Calculated properties

Ni2PdSnO5 (C2/c) by r²SCAN+U+rVV10 → mean atomic volume 11 Å³ per atom
Li3Al2H4 (R-3m, no. 166), no spin by r²SCAN+rVV10 → mean atomic volume 10 Å³ per atom
Cr5C2Se (R-3m) by r2SCAN → mean atomic volume 12 Å³ per atom
Ti7Si3 (P-1, no. 2) by r2SCAN → mean atomic volume 16 Å³ per atom
lanthanum oxyorthosilicate (C2/c, no. 15), no spin by r2SCAN → mean atomic volume 15 Å³ per atom
Pt2Au2ZrO5 (P2_1/m, no. 11) by r2SCAN → mean atomic volume 14 Å³ per atom
TaPtTe3 (R-3m, no. 166) by r²SCAN+rVV10 → mean atomic volume 26 Å³ per atom
TiSnSi (P2_1/m, no. 11) by r2SCAN → mean atomic volume 19 Å³ per atom
Cs3TlSc2Te6 (C2/c, no. 15) by HSE06 → mean atomic volume 48 Å³ per atom
bismuth zinc titanate (Cm, no. 8) by r²SCAN+D4 → mean atomic volume 16 Å³ per atom
Ag3GaSiO5 (P-4) by r2SCAN → mean atomic volume 13 Å³ per atom
YPdGe (Imm2, no. 44) by r2SCAN → mean atomic volume 20 Å³ per atom
ZrTiGe2N5 (P21/m) by r2SCAN → mean atomic volume 12 Å³ per atom
Mn2Co4Ga (Immm, no. 71) by r2SCAN → mean atomic volume 12 Å³ per atom
TiGeRuO6 (P2_1, no. 4) by r2SCAN → mean atomic volume 10 Å³ per atom
Rh2RuTe6 (Pnnm, no. 58) by r²SCAN+rVV10 → mean atomic volume 24 Å³ per atom
YFeO2(AsO4) (P-1, no. 2) by r²SCAN+U+rVV10 → mean atomic volume 11 Å³ per atom
CoMoF7 (Imma, no. 74) by HSE06+D3 → mean atomic volume 15 Å³ per atom
Sr3RuO5 (P4/nbm, no. 125) by r2SCAN → mean atomic volume 15 Å³ per atom
NiHfS3 (R3c, no. 161) by r²SCAN+rVV10 → mean atomic volume 19 Å³ per atom
Zr3O5(O2) (P2_1/c, no. 14) by r²SCAN+rVV10 → mean atomic volume 11 Å³ per atom
SrCa2BiN3 (C2/m, no. 12) by r2SCAN → mean atomic volume 22 Å³ per atom
Cu3InO6 (P-3m1) by r2SCAN → mean atomic volume 11 Å³ per atom
Ba2BiCoO5 (P-1, no. 2) by r²SCAN+U → mean atomic volume 17 Å³ per atom